Within GGA-PBEsol, orthorhombic Mn2FePd3 (Pmmm, orthorhombic) (remark: not the ground state) is found to have a calculated density of 9.639 g/cm^3, a mean nearest-neighbour (NN) spacing of 2.655 Å, an a-axis length of 2.800 Å, a b-axis length of 3.566 Å, a c-axis length of 8.367 Å and an average of the 12 shortest interatomic distances from the Pd site of 2.706 Å. Within GGA-PBEsol, hexagonal MoRuSi (P-62m, hexagonal) is found to have a calculated density of 9.020 g/cm^3, a mean nearest-neighbour (NN) spacing of 2.438 Å, an a-axis length of 6.136 Å, a c-axis length of 3.813 Å and an average of the 15 shortest interatomic distances from the Mo site of 2.882 Å. PbSnTe2 (R-3m) was studied in GGA-PBE, where its calculated density equals 7.108 g/cm^3, its mean nearest-neighbour (NN) spacing equals 3.221 Å, its a-axis length equals 4.576 Å, its c-axis length equals 22.46 Å and its average of the 6 shortest interatomic distances from the Te site equals 3.238 Å. Within GGA-PBE, monoclinic In5GaN6 (Cm, monoclinic) is found to have a calculated density of 6.587 g/cm^3, a mean nearest-neighbour (NN) spacing of 2.092 Å, an a-axis length of 6.077 Å, a b-axis length of 10.54 Å, a c-axis length of 6.076 Å and a conventional unit cell angle β of 109.4 deg.